Computed values

- Zr2Ti2VN5 in Imm2, (010) surface, 6.5 Å film: DFT-PBEsol average DOS within approximately ±0.2 eV of the Fermi level 0.520 states/eV per atom, maximum local spin moment 0.000 μB
- PtIrO$_4$ (1 0 0) in P$\bar{4}$2$_1$m, tetragonal, 6.9 Å slab: DFT-PBE average DOS within approximately ±0.2 eV of the Fermi level 0.838 states/eV per atom
- SrLaGe4 in P6/mmm, (11-20) surface, 4.4 Å film: revPBE average DOS within approximately ±0.2 eV of the Fermi level 0.385 states/eV per atom
- molybdenum mononitride (10$\bar{1}$0) in P6$_3$/mmc, hexagonal, 9.8 Å slab: DFT-PBEsol average DOS within approximately ±0.2 eV of the Fermi level 0.508 states/eV per atom
- TiZrSi$_4$ (1 1 0) in F222, orthorhombic, 4.3 Å slab: DFT-PBEsol average DOS within approximately ±0.2 eV of the Fermi level 0.445 states/eV per atom
- C1b PtMnSb (1 1 0), 11.0 Å slab: DFT-r2SCAN average DOS within approximately ±0.2 eV of the Fermi level 0.415 states/eV per atom, degree of spin polarisation around E$_F$ 19.12 %, maximum local spin moment 4.225 μB
- palladium (1 1 0), 9.8 Å slab: DFT-PBE average DOS within approximately ±0.2 eV of the Fermi level 2.350 states/eV per atom
- γ′-Co$_3$W (1 1 1), 4.1 Å slab: DFT-PBE average DOS within approximately ±0.2 eV of the Fermi level 1.186 states/eV per atom, degree of spin polarisation around E$_F$ -63.44 %, maximum local spin moment 0.862 μB
- MoNbS$_4$ in Cm, monoclinic: r²SCAN+rVV10 average DOS within approximately ±0.2 eV of the Fermi level 0.456 states/eV per atom
- PbGe$_3$ in P3m1, trigonal: DFT-PBEsol average DOS within approximately ±0.2 eV of the Fermi level 0.162 states/eV per atom
- Zr$_4$CN$_3$ in C2/m, monoclinic: DFT-PBE average DOS within approximately ±0.2 eV of the Fermi level 0.277 states/eV per atom
- CuYAsP (1 0 0) in P4/nmm, tetragonal, 7.6 Å slab: DFT-r2SCAN average DOS within approximately ±0.2 eV of the Fermi level 0.334 states/eV per atom
- Rh3Si2 in P-3m1, (0001) surface, 20.2 Å film: DFT-PBE average DOS within approximately ±0.2 eV of the Fermi level 0.404 states/eV per atom
- CoFe, (110) surface slab, approximately 8 Å thick, with Ni on the outermost Co sites: DFT-PBE average DOS within approximately ±0.2 eV of the Fermi level 0.902 states/eV per atom, degree of spin polarisation around E$_F$ -69.38 %, maximum local spin moment 2.954 μB
- Cu3Ti-type SnCu$_3$ (1 0 0), 6.4 Å slab: WC average DOS within approximately ±0.2 eV of the Fermi level 0.380 states/eV per atom
- metallic rhodium (3 1 1), 4.6 Å slab: BLYP average DOS within approximately ±0.2 eV of the Fermi level 2.301 states/eV per atom